| crystal | symmetry | functional | ρ [g cm⁻³] | atomization energy per atom [eV per atom] | electronic DOS g(EF) [per eV per atom] |
|---|---|---|---|---|---|
| Rh3Si | I-4 | DFT-r2SCAN | 10.39 | 5.73 | 0.885 |